We ran HSE06 on Cu4ZnCdSn2S8 (space group C2) (-2% biaxial strain in the (001) plane) and found that its longest Sn–neighbour distance in the first coordination sphere is 2.418 Å and its strain perpendicular to the (001) plane is 1.680 %.

We ran r²SCAN on HfSn3O8 (space group P2) (at 12 GPa) and found that its longest Sn–neighbour distance in the first coordination sphere is 2.093 Å and its ΔV/V0 is -5.436 %.

We ran r²SCAN on SnGe5 (space group P2_1/m) (+1.5% biaxial strain in the (001) plane) and found that its longest Sn–neighbour distance in the first coordination sphere is 2.654 Å and its strain perpendicular to the (001) plane is -0.680 %.

We ran r²SCAN on Au2CuSn4 (space group C2/m) (at 1 GPa) and found that its longest Sn–neighbour distance in the first coordination sphere is 3.359 Å and its ΔV/V0 is -1.303 %.

When ordered ScSn0.75Ge0.25 (space group Pmm2) is calculated with r²SCAN, the longest Sn–neighbour distance in the first coordination sphere is 3.244 Å.

We ran r²SCAN on Ca2Nb2SnGe (space group Cmcm) (-1% uniaxial strain along [010]) and found that its longest Sn–neighbour distance in the first coordination sphere is 3.318 Å and its mean transverse normal strain is 0.206 %.

We ran r²SCAN on η-AuSn4 (space group Ccce) (+2% uniaxial strain along [010]) and found that its longest Sn–neighbour distance in the first coordination sphere is 3.090 Å and its mean transverse normal strain is -0.604 %.

We ran r²SCAN on WTiSn2Se8 (space group C2/m) (-1% biaxial strain in the (001) plane) and found that its longest Sn–neighbour distance in the first coordination sphere is 2.742 Å and its strain perpendicular to the (001) plane is 0.470 %.

We ran HSE06 on ordered Sn0.5Ge0.5Se0.125S0.125Te0.75 (space group Pm) (-2% biaxial strain in the (001) plane) and found that its longest Sn–neighbour distance in the first coordination sphere is 3.446 Å and its strain perpendicular to the (001) plane is 2.824 %.

When K3AuSn4 (space group Pmmn) (at 3 GPa) is calculated with HSE06, the longest Sn–neighbour distance in the first coordination sphere is 3.135 Å and the ΔV/V0 is -13.37 %.

We ran r²SCAN on ordered PbGe0.75Sn0.25 (space group Cmm2) (+1% biaxial strain in the (100) plane) and found that its longest Sn–neighbour distance in the first coordination sphere is 2.916 Å and its strain perpendicular to the (100) plane is -1.007 %.

We ran r²SCAN on Cd2Pb3Sn3S8 (space group Pmm2) (+1% uniaxial strain along [100]) and found that its longest Sn–neighbour distance in the first coordination sphere is 3.185 Å and its mean transverse normal strain is -0.311 %.